We ran DFT (PBEsol) on RuCo2Al [Fm-3m] and found that its magnetic moment is 1.01 μB per atom.